Calculated properties

Al on Ti's site in a stack of amorphous HfO2 between TiN(111) electrodes with 5.2 more O per nm², in the electrode's outer plane at interface 1, at a site bonded to 3 N + 3 O, 8.6×10¹³ per cm² by HSE06 (remark: one site in one model; run without spin; only its sign was checked against measurements) -> ΔΦ<sub>e</sub>, positive for increasing effective work function -0.03 eV